Calculated properties

[PBEsol on HSE06 geometries] 2H-AlN, substitutional iridium on the aluminum site, charge 0, spin 1, about C3v symmetry, nucleus: Al with 4 N at 1.88 to 1.91 Å, 2.96 Å from the atom with the most spin, mean of 3 alike (remark: the isotropic part lacks core polarization): ²⁷Al isotropic hyperfine coupling constant = -2.29 MHz, ²⁷Al dipolar hyperfine coupling b (A_∥ = a_iso + 2b) = 0.56 MHz